Li9Pd2 [C2/m]; the RPA on formation and cohesion (on PBEsol's orbitals); formation energy in the random phase approximation -0.19 eV/atom; RPA cohesive energy 2.03 eV/atom
orthorhombic K2TlCl3 [Immm, no. 71]; HSE06; computed Eg^dir 4.85 eV
monoclinic SrSnI4 [C2/m, no. 12]; r²SCAN+rVV10; total magnetic moment per atom 0.00 μ_B/atom
trigonal CaRu2O6 [P-31m, no. 162]; r2SCAN; computed bandgap energy 1.10 eV
Pd3PbBiS2 [R-3m]; r2SCAN; atomic volume 21.2 A^3/atom
Cs2CaMgF6 [P63/mmc]; r²SCAN0; total magnetic moment per atom 0.00 μ_B/atom
triclinic OsNF5 [P-1, no. 2]; r2SCAN; formation energy per atom -1.59 eV/atom
CaSc2F8 [C2/m]; r2SCAN; atomic volume 11.0 A^3/atom
cubic CsZn2InF6 [Fm-3m, no. 225]; HSE06; computed bandgap energy 4.55 eV
tetragonal YFe8Si4 [I4/mmm, no. 139]; r2SCAN; total magnetic moment per atom 1.46 μ_B/atom
tetragonal Ni2HfO4 [I4_1/a, no. 88]; r2SCAN; bulk modulus K 247 GPa
cubic ZrNi4Cd [F-43m, no. 216]; r2SCAN; computed bandgap energy 0.00 eV
trigonal Rb2SnTeO6 [P-31c, no. 163]; r²SCAN+rVV10; formation energy per atom -1.70 eV/atom
monoclinic SCl2·H2O [P2_1, no. 4]; r²SCAN+D4; ρ_calc 1.78 g/cm³; energy relative to competing phases 134 meV/atom
tetragonal Nd2Sn3Sb5 [I4/mmm, no. 139]; r²SCAN+rVV10; ρ_calc 6.78 g/cm³; D(EF) 0.477 per eV per atom
Fr4TlIBr4 [R3m]; r²SCAN+rVV10; ρ_calc 6.33 g/cm³; energy relative to competing phases 27 meV/atom